First-principles data

Sr2AuBiO6 (C2/m, #12), point defect Y_Sr, 1 in every 10 substituted
functional: DFT (r2SCAN)
substitution energy E_sub: -1.50 eV